DFT results

When initially bare Ru(10-10), after adsorbing 6.5 I per nm² (0.92 nm² cell) is calculated with r2SCAN+rVV10 (remark: from a provisional projection; its electronic state is in doubt; r2SCAN+rVV10's magnetism here may be an artefact), the average ICOHP of the I-Ru bonds for added I coordinated to 3 Ru is -1.71 eV and the mean BO(I–Ru) by ICOBI, added I bonded to 3 Ru is 0.30.